First-principles data

NaGaW2O8 (space group P2/c); r²SCAN; energy above hull (E_hull) 0.0 meV per atom; atomization energy per atom 5.84 eV per atom; ρ_calc 7.05 g/cc; E_form (SOC) -2.281 eV per atom